Q: What does LDA give for KP2Rh2 in I4/mmm?
A: The enthalpy of formation is -0.79 eV per atom.

Task: estimate the r2SCAN+D4 result for Cl9I3Nb4Te4 in P1.
Answer: enthalpy of formation -1.10 eV per atom